DFT results

formula, symmetry, functional, result
ordered K0.5Na0.5Mn2As2, "P4/mmm, tetragonal", DFT (r2SCAN), computed band gap E_g 0.00 eV
Rb2MoSe4 (rubidium molybdenum selenide), "Pnma, orthorhombic", HSEsol, net spin moment 0.00 μB per atom
intermetallic Gd3Ni2, "Pnma, orthorhombic", DFT-PBE, E_f -0.28 eV per atom
NaGaB2O5, "Cc, monoclinic", DFT (r2SCAN), bulk modulus 28 GPa